* La3AlO6 (#36): r²SCAN+rVV10 ΔEf -3.67 eV/atom
* RhPdB (#59): r²SCAN+rVV10 ΔEf -0.30 eV/atom
* WMo3 (#225): r2SCAN meta-GGA ΔEf 0.00 eV/atom
* Re4As5S4 (#216): r²SCAN+rVV10 ΔEf -0.40 eV/atom